{"compound": "A15 Nb3Pt", "space_group": "Pm-3n", "system": "Pb substituting for Nb, 4.17% Pb", "method": "r2SCAN+SOC", "DOS within ~0.4 eV of EF [states/eV per atom]": 0.908}
{"compound": "Pt2MgCa2", "system": "(100) slab, thickness ≈ 9 Å, Sr substituted for the outermost Ca", "method": "HISS", "remark": "doubtful", "DOS within ~0.2 eV of EF [states/eV per atom]": 0.405}
{"compound": "triclinic Sn2GeSi11", "space_group": "#1", "system": "Ga_{Sn} defect (next to 2 Si and 2 Sn), 1 out of 4", "method": "GAM", "DOS within ~0.4 eV of EF [states/eV per atom]": 0.037}
{"compound": "rhombohedral Sn4Ir3(10-11)", "space_group": "#166", "system": "slab thickness = 10.7 Å", "method": "DFT-HSE06", "remark": "doubtful", "DOS within ~0.2 eV of EF [states/eV per atom]": 0.408}
{"compound": "tetragonal NiMg5(1 0 1)", "space_group": "#123", "system": "slab thickness = 9.0 Å", "method": "DFT (LDA)", "work function Φ [eV]": 3.51}
{"compound": "monoclinic AuCa2Ge2", "space_group": "#12", "system": "Ti_{Ca} defect (11-fold site), 1 out of 12", "method": "BEEF-vdW", "DOS within ~0.4 eV of EF [states/eV per atom]": 0.343}
{"compound": "barytocalcite CaBaC2O6", "method": "GW (G0W0 from r2SCAN)", "calculated largest Eg near the Fermi energy [eV]": 7.687, "calculated energy of the lowest unoccupied state relative to the highest occupied state [eV]": 7.687}
{"compound": "monoclinic Zr3Ca2O8", "space_group": "#12", "method": "SevenNet-l3i5 (machine-learned potential)", "remark": "without LO-TO splitting", "highest-frequency Γ mode without LO–TO splitting [cm^-1]": 615}
{"compound": "trigonal InScN2", "space_group": "#156", "method": "DFT-PBEsol", "conduction-band effective mass [m0]": 0.20}
{"compound": "triclinic AuLa3S6(1 1 0)", "space_group": "#2", "system": "slab thickness = 14.2 Å", "method": "HISS+SOC", "calculated minimum direct energy gap [eV]": 1.982}
{"compound": "H6AlO4I", "space_group": "C2/c", "system": "S substituting for I, 1 in 4", "method": "SOGGA", "remark": "doubtful: it includes the strain energy of another functional's geometry", "substitutional energy [eV]": 2.71}
{"compound": "ScCu2Si", "space_group": "Cmcm", "system": "(001) surface, 9.5 Å film", "method": "WC", "DOS within ~0.2 eV of EF [states/eV per atom]": 0.299}
{"compound": "hexagonal TiZrAs2(11-20)", "space_group": "#186", "system": "slab thickness = 7.4 Å", "method": "DFT-r2SCAN", "work function Φ [eV]": 4.22}
{"compound": "orthorhombic TlLu2F7(1 0 0)", "space_group": "#65", "system": "slab thickness = 13.7 Å", "method": "DFT-HSE06", "calculated E_gap [eV]": 6.47}
{"compound": "hexagonal BiGa4In(11-20)", "space_group": "#191", "system": "slab thickness = 11.8 Å", "method": "WC", "remark": "doubtful: it includes the strain energy of another functional's geometry", "specific surface energy [J/m²]": 0.50}
{"compound": "tetragonal Al5P2Sb3", "space_group": "#119", "method": "LAK", "calculated largest Eg near the Fermi energy [eV]": 1.303, "calculated energy of the lowest unoccupied state relative to the highest occupied state [eV]": 1.303}
{"compound": "WGe2", "system": "(101) film, about 12 Å thick", "method": "DFT-PBEsol", "cell length a [angstrom]": 3.305, "b lattice parameter [angstrom]": 8.834, "average nearest-neighbour interatomic distance [angstrom]": 2.640, "separation of the outermost nuclei along the surface normal [angstrom]": 11.20}
{"compound": "tetragonal Pt8V", "space_group": "#139", "method": "MEAM (force field)", "remark": "without LO-TO splitting", "highest-frequency Γ mode without LO–TO splitting [cm^-1]": 242}
{"compound": "tetragonal AgRuSc4", "space_group": "#123", "system": "neutral V_{Ag} defect, pure-element reservoirs, 24-atom supercell", "method": "DFT-HSE06", "remark": "doubtful: it includes the strain energy of another functional's geometry", "formation energy E_f [eV]": 1.56}
{"compound": "monoclinic BaAs3", "space_group": "#14", "method": "DFT-HSE06", "calculated minimum direct energy gap [eV]": 1.842}
{"compound": "MgSc2RuC", "space_group": "P4/mmm", "system": "neutral Mg vacancy, 30-atom cell", "method": "DFT-r2SCAN", "average outward movement of the atoms coordinating the defect site [angstrom]": -0.092, "largest host-atom relaxation distance [angstrom]": 0.150}
{"compound": "B2 FeCo", "system": "Sc_{Co} defect, x_Sc = 12.5%", "method": "DFT-r2SCAN", "DOS within ~0.4 eV of EF [states/eV per atom]": 0.410, "DOS spin polarization near EF [%]": -24.65, "total spin moment ms of the cell [μB]": 34.28, "largest local magnetic moment (spin contribution) [μB]": 2.963}
{"compound": "rhombohedral SnZnRh4Sc2", "space_group": "#166", "system": "Al_{Zn} defect, 1 out of 4", "method": "DFT-r2SCAN", "cell length a [angstrom]": 4.446, "cell parameter along the c axis [angstrom]": 21.81, "⟨dNN⟩ (dopant site, 8-fold coordination) [angstrom]": 2.682, "relative change in mean atomic volume [%]": 0.110}
{"compound": "ZrTiSn2S8", "space_group": "P2/m", "system": "P substituting for S (next to 2 Sn and 1 Ti), 1 in 16", "method": "vdW-DF", "DOS within ~0.4 eV of EF [states/eV per atom]": 0.234}